DFT results

- PdFeTe$_{2}$ in P-3m1, #164: LDA (remark: doubtful: it includes the strain energy of another functional's geometry) energy of formation 0.00 eV/atom
- Zr3Hf3Ge2P in P-62m: PET-OMAD-S (machine-learned potential) shear modulus (Hill average) 73.89 GPa, Young's modulus (Hill average) 185.8 GPa, elastic constant C11 228.8 GPa, elastic constant C12 78.63 GPa, elastic constant C13 87.24 GPa, elastic constant C33 186.5 GPa
- Mg$_{2}$BN$_{2}$Br, film, in (010) orientation,, thickness ≈ 10 Å, P substituted for the outermost B: r2SCAN computed band gap 2.23 eV
- Pt$_{2}$Ag(1 0 0) in P2$_{1}$/m, #11, film 8.1 angstroms in thickness: PBEsol work function 4.95 eV